formula & system & method & remark & result \\
\hline
a free-standing (011) film of 8 cation layers cut from polar orthorhombic (Pca21) HfO2 & polar axis c, 1×2 cell, with 3 × (OH⁻ added on the positive face and H⁺ added on the negative face) per 74 Å² cell & one-shot HSE06 on r2SCAN+rVV10 orbitals and geometries & not checked against measurements; includes the effect of the field from its faces' net charge; the bare film is only metastable; it may have no barrier to the lower form; only metastable & E(products) − E(reactants) per pair of charges put on the faces when the bare slab takes up H2O -2.226 eV \\
unsupported 8-cation-layer Hf0.5Zr0.5O2 (112) slab cleaved from the tetragonal P42/nmc phase & orientation referred to a 3.6 Å × 3.6 Å × 5.2 Å cell, cation planes alternately Hf and Zr, 1 surface O per 37 Å² on each face replaced with 2 Cl apiece & r2SCAN+rVV10 & not checked against measurements; it may have no barrier to the lower form; rough, as the bare film leaves this phase; only metastable & E(products) − E(reactants) per O replaced by 2 Cl when the clean slab reacts with HCl and liberates H2O -2.461 eV \\
a free-standing (100) film of 6 cation layers cut from polar orthorhombic (Pca21) ZrO2 & polar axis c, with 2 NH3 taken up on each face per 26 Å² cell & one-shot HSE06 on r2SCAN+rVV10 orbitals and geometries & not checked against measurements; the bare film is only metastable & total-energy change on adsorption per NH3 added to the pristine slab (negative if stabilizing) -0.650 eV \\